First-principles data

| Crystal | Symmetry | System | Method | Surface formation energy [J/m²] |
|---|---|---|---|---|
| TiTa4W5 | P4/mmm | (110)-oriented surface, 9.0 Å thick layer | EAM (force field) | 2.13 |
| ZrPd2In | P4/mmm | (110)-oriented surface, 9.6 Å thick layer | PET-MAD-S 1.6 (machine-learned potential) | 1.13 |
| YRh2PdGa4 | R-3m | (11-20)-oriented surface, 4.2 Å thick layer | DFT (PBEsol) | 1.45 |
| Ba2IrO4 | I4/mmm | (100)-oriented surface, 6.0 Å thick layer | SevenNet-0 (machine-learned potential) | 0.76 |